DFT results

Formula, Space group, Case, Theory, Remark, "He LVM energy (lowest of 3 modes, fixed host) [meV]", ħω_2 of He in the frozen host (ω1 ≤ ω2 ≤ ω3) [meV], Highest vibrational mode energy ħω of He (host atoms fixed) [meV]
titanium aluminide, "P4/mmm, no. 123", "He trapped at a vacancy of Ti, He next to 4 Ti and 8 Al", r2SCAN, "run without spin, though r2SCAN would give the crystal moments", 42, 42, 49